Calculated properties

Compound; Symmetry; Theory; Volume [Å³/atom]
Nb₂WVO₈; Cmm2; DFT-r2SCAN; 11.3